DFT results

formula & symmetry & system & method & remark & result \\
\hline
O4RuTi & Cmmm & - & PET-OMat-S (machine-learned potential) & - & volume per atom 10.8 Å3/atom \\
C14 Laves phase Au2K (10-10) surface & - & 5.0 Å film & PW91 & doubtful: it includes the strain energy of another functional's geometry & surface formation energy 0.33 J m⁻² \\
KAlF4 (potassium aluminium tetrafluoride) & I-4m2 & - & r2SCAN+rVV10 & - & formation enthalpy -3.54 eV atom⁻¹ \\
nickeline (NiAs) & P63/mmc & (11-20) surface, 7.3 Å film & PBE & - & E_vac − EF 4.90 eV \\
zinc-blende GeSn & - & - & PBEsol & - & volume per atom 28.5 Å3/atom \\
Al3PAs2 & I-4m2 & (100) surface, 5.9 Å film & LDA & - & ⟨dNN⟩ 2.386 Å; z_max − z_min of the slab's atomic positions 4.436 Å; minimum nearest-neighbour distance 2.333 Å \\
AlGa2P2Sb & Imm2 & germanium atom occupying a gallium lattice site (next to 2 P and 2 Sb), under -2.25% of biaxial strain in the (001) plane ({001} on the underlying tetragonal axes), 1 in 10 & PBEsol & - & computed maximum gap around the Fermi energy 0.490 eV; computed HOMO-LUMO gap 0.000 eV \\
Ga2SSe & P3m1 & silicon atom occupying a gallium lattice site (site 4 of 4), 1 in 16 & PBE+D3 & doubtful: it includes the strain energy of another functional's geometry & substitution energy 1.60 eV \\